Formula; System; Theory; Remark; Result
bilayer of H-WSTe (S-W-Te from the bottom) on WSe2 midway between AbA BaB and AbA CbC stacking; stacking order: bottom → top, anions: uppercase, in-plane lattices: strained to match; HSE06-D3(BJ) on r²SCAN+rVV10 geometries; "not checked against measurements; sensitive to the layer spacing, which this method didn't relax"; total energy minus that of the AbA BaB stacking sequence 31.08 meV per unit cell
bilayer of H-MoSTe (Te-Mo-S from the bottom) on WSe2 with its upper layer shifted 7/12 of the cell's long diagonal from AbA AcA stacking; sites lettered from the bottom, anions in capitals, strained to a common lattice, AbA BaB is at 1/3; r²SCAN+rVV10; not checked against measurements; "total energy minus that of the AbA BaB stacking sequence 33.19 meV per unit cell; interlayer distance between facing atomic planes 3.650 Å; change in electrostatic potential from the bottom vacuum to the top vacuum -1440.2 mV"
a bilayer of WSSe (S-W-Se from the bottom) on MoSSe (S-Mo-Se from the bottom) in AbA AcA stacking; sites lettered from the bottom, anions in capitals, strained to a common lattice; optB86b-vdW; "not checked against measurements; sensitive to the choice of valence shells"; "total energy minus that of the AbA BaB stacking sequence 68.88 meV per unit cell; interlayer distance between facing atomic planes 3.688 Å"
bilayer of WSSe (S-W-Se from the bottom) on MoSe2 in AbA AcA stacking; stacking order: bottom → top, anions: uppercase, in-plane lattices: strained to match; LDA; not checked against measurements; "total energy minus that of the AbA BaB stacking sequence 70.96 meV per unit cell; interlayer distance between facing atomic planes 3.677 Å; change in electrostatic potential from the bottom vacuum to the top vacuum 648.9 mV"